First-principles data

Task: estimate the DFT-r2SCAN result for Ag4Mg8ZnAl3Te16 (P1).
Answer: V/N 32.2 Å³/atom